Calculated properties

Within rev-vdW-DF2, 1T-TaS$_2$ is found to have a calculated density of 7.08 g/cm^3, a decomposition energy (negative if stable) of 20 meV atom⁻¹ and a density of states at the Fermi level of 0.50 per eV per atom. Experimentally, it has a density of 7.1 g/cm³ (1s, pycnometry).
Within r²SCAN, ε-Hf$_3$N$_2$ is found to have a calculated density of 13.53 g/cm^3, a decomposition energy (negative if stable) of -27 meV atom⁻¹, an atomization energy per atom of 7.40 eV/atom and a density of states at the Fermi level of 0.25 per eV per atom.
LaMg$_6$Ag$_4$ [P$\bar{6}$m2] was studied in r²SCAN, where its calculated density equals 5.02 g/cm^3, its decomposition energy (negative if stable) equals 21 meV atom⁻¹, its atomization energy per atom equals 2.53 eV/atom and its density of states at the Fermi level equals 0.51 per eV per atom.
Within r²SCAN, PdPb$_2$ [I4/mcm] is found to have a calculated density of 12.20 g/cm^3, a decomposition energy (negative if stable) of -2 meV atom⁻¹, an atomization energy per atom of 3.46 eV/atom and a density of states at the Fermi level of 0.50 per eV per atom.
Within r²SCAN, Ca2ZnWO6 [P21/c] is found to have a calculated density of 6.07 g/cm^3, a decomposition energy (negative if stable) of 16 meV atom⁻¹ and an atomization energy per atom of 5.77 eV/atom.
TiTa5C4 [C2/m] was studied in r²SCAN, where its calculated density equals 13.15 g/cm^3, its decomposition energy (negative if stable) equals 77 meV atom⁻¹, its atomization energy per atom equals 8.20 eV/atom and its density of states at the Fermi level equals 0.30 per eV per atom.
CaSbS$_2$Br [C2/m] was studied in r2SCAN+rVV10, where its calculated density equals 3.82 g/cm^3, its decomposition energy (negative if stable) equals 8 meV atom⁻¹ and its atomization energy per atom equals 3.87 eV/atom.
Fe$_3$TiO$_8$ [Immm] was studied in r²SCAN, where its calculated density equals 4.74 g/cm^3, its decomposition energy (negative if stable) equals 38 meV atom⁻¹ and its atomization energy per atom equals 5.31 eV/atom.